Formula & Symmetry & Method & Remark & Formation enthalpy [eV per atom] \\
\hline
Ag2 Cl2 Cs1 I1 & P2$_{1}$/m & r2SCAN+D3(BJ)-ATM+SOC & doubtful: it includes the strain energy of another functional's geometry & -1.15 \\
ScCu2GaO4 & P-3m1 & LDA & doubtful: it includes the strain energy of another functional's geometry & -2.08 \\
As4 Be1 Hg1 Sn2 & I$\bar{4}$2m & rSCAN & doubtful: it includes the strain energy of another functional's geometry & -0.15 \\
In1 La1 Ni2 & R$\bar{3}$m & r²SCAN & - & -0.37 \\
La1 Mg1 Sn2 & P4/mmm & rev-vdW-DF2 & - & -0.59 \\
ordered InAs$_{0.75}$P$_{0.25}$ & Cm & HSE06 & - & -0.35 \\
Ga1 Li1 Te2 & I4/mcm & PET-OMAD-S (machine-learned potential) & - & -0.51 \\
Au1 Pd1 Y2 & Fm$\bar{3}$m & LDA+SOC & doubtful: it includes the strain energy of another functional's geometry & -0.85 \\
Nb6PtAl & Pm-3 & HSE06 & - & -0.38 \\
Ag4 B1 Cu2 Sc2 & I4/mmm & MS1 & doubtful: it includes the strain energy of another functional's geometry & 0.04 \\
Al2 In3 P3 Sb2 & R3m & HSE06 & - & -0.30 \\
Mo2 Rh1 Ti3 & P4/mmm & PBEsol & - & -0.37 \\
C1 Ge4 Si1 Sn2 & Cm & r²SCAN & - & 0.35 \\
Ge2 Si2 Y1 & P$\bar{3}$m1 & PBEsol & - & -0.21 \\
Al4 N3 P1 & P3m1 & PBEsol & - & -1.01 \\
Au2InZn3 & P-4m2 & LDA & - & 0.00 \\